amorphous SiO2 surface at a coverage of 4.1 OH per nm², surface O atom (bonded to Si, and to Si of the adsorbate; 0.4 Å below the adsorbate-free surface's top heavy atom) beside the adsorbed product of the step O-H* + SiMe3Cl → O-SiMe3* + HCl, θ = 0.69 nm⁻²; r2SCAN ΔSCF on r2SCAN+rVV10 geometries (remark: its lab check passed, but had no case like this; one small patch, and a learned potential made the glass; the surface is metastable, as it has a lower form; the product may have lower forms); O 1s core-electron binding energy (CEBE) from the adsorbate-free substrate's vacuum level on a scale anchored to one measured line 537.59 eV; binding energy offset of the oxygen 1s photoemission peak from the substrate's own peak -0.61 eV; O 1s CLS in the initial-state approximation, relative to the substrate peak -0.62 eV; final-state term of ΔEB(O 1s) relative to the substrate peak 0.01 eV